SnGe4C in I-4m2, (100) surface, 7.6 Å film, hydrogen-capped
functional: r²SCAN
centre-to-centre vertical distance between the film's highest and lowest atoms other than hydrogen: 6.011 Å
minimum interatomic distance excluding H atoms: 1.983 Å

Pb2CdO2Br2 in C2/m
functional: r²SCAN+rVV10
volume: 22.9 Å³ per atom

In6AlP2As5 in R3m
functional: r²SCAN
lattice parameter a: 4.234 Å
cell parameter along the c axis: 72.64 Å

Sc2PbZrO6 in Pmn21, neutral missing zirconium atom, 40 atoms/cell
functional: DD-r²SCANH+SOC
theoretical largest eigenvalue gap in the neighborhood of the Fermi level: 2.634 eV
theoretical energy gap between occupied and unoccupied states: 2.634 eV

(110)-oriented Sc4O surface in Cmce, film thickness 11.2 Å
functional: r²SCAN
average DOS within approximately ±0.2 eV of the Fermi level: 1.412 states/eV per atom

(11-20)-oriented CsLiZrF6 surface in P312, film thickness 8.2 Å
functional: HSE06
theoretical minimum vertical band gap: 6.478 eV

FeAl5 in Pmma
functional: PBEsol
volume: 14.8 Å³ per atom

VRh2Pt in Ama2
functional: HSE06
theoretical E_gap: 0.00 eV

Pt9Pd2Au in P4/mmm, neutral palladium-on-platinum antisite defect (site 2 of 4), 24-atom simulation cell, with respect to the elemental phases
functional: rSCAN
remark: doubtful: it includes the strain energy of another functional's geometry
E_f: -0.06 eV

Pd4Au3Al in I4/mmm, neutral aluminum-on-gold antisite defect (next to 4 Al and 8 Pd), 32 atoms/cell
functional: r²SCAN
mean radial displacement of the defect's first coordination shell (positive outward): -0.059 Å
greatest distance moved by any host atom: 0.142 Å

SnSe5 in C2/m, nanosheet, 4 ML
functional: r²SCAN+D3(BJ)
VBM depth below vacuum: 5.93 eV

(001)-oriented Y6Ru5Ag surface in Immm, film thickness 14.3 Å
functional: r²SCAN
mean nearest-neighbour (NN) spacing: 2.887 Å
slab thickness d between the centres of the outermost atoms: 12.26 Å
shortest interatomic distance: 2.796 Å

MgCdZnO3 in P63mc, neutral zinc self-interstitial, 48-atom simulation cell, with respect to the elemental phases
functional: r²SCAN
E_f: 2.20 eV

Zr2CoGe in P21/m, (001) surface, 13.7 Å film
functional: vdW-DF-cx
work function Φ: 2.56 eV

(001)-oriented Zr8Cu surface in I4/mmm, film thickness 8.4 Å
functional: PET-MAD-S 1.6 (machine-learned potential)
surface energy σ: 1.62 J/m²

RbHS in P21/m, (010) surface, 10.1 Å film
functional: r²SCAN+D3(BJ)
conduction band minimum below the vacuum level: 1.26 eV